Calculated properties

FeP2O7 (Cc) by r²SCAN+U -> V/N 13 Å^3/atom
CsAlSi3O8 (P-1) by r2SCAN -> V/N 15 Å^3/atom
FeGd2O6Zn (R-3, no. 148) by r²SCAN+U -> V/N 11 Å^3/atom
Nb12Rh3Ta (Pmmm, no. 47) by r2SCAN -> V/N 17 Å^3/atom
Ga3La4Sn (Pmm2, no. 25) by r2SCAN -> V/N 29 Å^3/atom
AgPt2Zn (P4/mmm, no. 123) by r2SCAN -> V/N 15 Å^3/atom
Pt8Ga3Ge (Pm) by r2SCAN -> V/N 15 Å^3/atom
InMg3 (Pmmm, no. 47) by r2SCAN -> V/N 23 Å^3/atom
Mg2TiZn6 (P6/mmm, no. 191) by r2SCAN -> V/N 16 Å^3/atom
CsTe4 (P21/c, no. 14) by r²SCAN+rVV10 -> V/N 41 Å^3/atom
LaNbSi3 (P63/mmc, no. 194) by r2SCAN -> V/N 20 Å^3/atom
In3Pd4Y2 (Cmce, no. 64) by r2SCAN -> V/N 20 Å^3/atom